compound  case  functional  remark  TS energy shift, covered minus clean surface, gas-referenced [eV]
reaction HCOOH* → COOH* + H* on Ru(0001) precovered with 1.3 DMPD per nm²  1.59 nm² cell, dmpd: 2,4-dimethylpentadienyl  rev-vdW-DF2  this method missed its lab check on clean surfaces' barriers; the saddle has no imaginary mode on a rigid slab; the clean surface's cell may differ in width  0.09
the reaction H2* → 2 H* on Mo(110) precovered with 3.6 PF3 per nm²  1.12 nm² cell  r²SCAN+rVV10//rev-vdW-DF2  the same calculation in rev-vdW-DF2 missed its lab check on clean surfaces' barriers; the clean surface's value is doubtful; the top lies below the separated reactants or products  -0.07